Compound	Space group	System	Method	Remark	Result
In3Au4Sb	Pmm2, no. 25	substitutional silver on the gold site (next to 2 Au, 3 In and 4 Sb), 1-in-16 replacement	r²SCAN+SOC	-	mean density of states in a window of roughly ±0.4 eV centred on EF 0.324 states/eV per atom
Ag3MnSe4	I-42m, no. 121	-	DFT (PBEsol)	-	mean density of states in a window of roughly ±0.4 eV centred on EF 0.474 states/eV per atom; spin polarization P close to the Fermi level 52.92 %; maximum local spin moment 2.374 μ_B
dizirconium silicide	I4/mcm, no. 140	substitutional silver on the silicon site, 1-in-8 replacement	DFT-LDA	-	mean density of states in a window of roughly ±0.4 eV centred on EF 0.758 states/eV per atom
CsTe2O6	Fd-3m, no. 227	-	HSE06 hybrid DFT	-	mean density of states in a window of roughly ±0.4 eV centred on EF 0.046 states/eV per atom
GaZnCo2Ir2Ti2	P-4m2, no. 115	-	r²SCAN+rVV10	-	mean density of states in a window of roughly ±0.4 eV centred on EF 0.349 states/eV per atom; spin polarization P close to the Fermi level 49.92 %; maximum local spin moment 1.112 μ_B
ScHfZr6	Amm2	Nb substituting for Hf, 1 in 4	r2SCAN meta-GGA	-	mean density of states in a window of roughly ±0.4 eV centred on EF 0.897 states/eV per atom
Ca2Zn7Al	P-4m2	Sc substituting for Ca, 1 in 8	rev-vdW-DF2	-	mean density of states in a window of roughly ±0.4 eV centred on EF 0.440 states/eV per atom
TiZr5HfN7	Cm, no. 8	substitutional oxygen on the nitrogen site (site 6 of 7), 1-in-21 replacement	HSE06 hybrid DFT	-	mean density of states in a window of roughly ±0.4 eV centred on EF 0.291 states/eV per atom
AgPtRh	P4/nmm, no. 129	-	DFT (PBEsol)	-	mean density of states in a window of roughly ±0.4 eV centred on EF 0.947 states/eV per atom
TiHfCN	P4mm	P substituting for C (site 1 of 3), 1 in 12	r2SCAN meta-GGA	-	mean density of states in a window of roughly ±0.4 eV centred on EF 0.301 states/eV per atom
TaWMoP3	R3	V substituting for Ta, 1 in 4	DFT (PBEsol)	-	mean density of states in a window of roughly ±0.4 eV centred on EF 0.452 states/eV per atom
Bi3Sc8AsTe4	R-3m, no. 166	substitutional iodine on the tellurium site (site 1 of 2), 1-in-8 replacement	r²SCAN+SOC	-	mean density of states in a window of roughly ±0.4 eV centred on EF 0.535 states/eV per atom
Mo2ZrN3	P6_3/mcm, no. 193	-	HSE06 hybrid DFT	-	mean density of states in a window of roughly ±0.4 eV centred on EF 0.388 states/eV per atom
Ga4Ir2Sr3	C2/m, no. 12	substitutional barium on the strontium site (15-fold site), 1-in-12 replacement	HSE06 hybrid DFT	-	mean density of states in a window of roughly ±0.4 eV centred on EF 0.492 states/eV per atom
CaGe3	I4/mmm, no. 139	-	DFT (PBEsol)	doubtful	mean density of states in a window of roughly ±0.4 eV centred on EF 0.397 states/eV per atom
Sn4Ir	P4/nbm, no. 125	-	vdW-DF2	-	mean density of states in a window of roughly ±0.4 eV centred on EF 0.513 states/eV per atom